Calculated properties

Crystal  Case  Theory  Remark  Quadrupole coupling C_Q of ¹⁷O [MHz]  Field-gradient asymmetry η
amorphous In-Ga oxide (In:Ga = 1:5)  O atom (neighbours Ga at 1.89 Å (which has 4 O), Ga at 1.90 Å (4 O), Ga at 2.02 Å (4 O); 1.98 Å from the defect) at an O vacancy (charge 0; the missing O was bonded to 3 Ga; nearest metals Ga at 1.5 Å, Ga at 1.7 Å, Ga at 1.9 Å, Ga at 3.6 Å and Ga at 3.6 Å)  LAK on r²SCAN geometries  such values missed their lab check; a learned potential made the glass  4.26  0.69